Calculated properties

| formula | symmetry | functional | mean distance from Ta to its 7 nearest neighbours [Å] |
|---|---|---|---|
| ScTaO4 | Pc | PBEsol | 2.058 |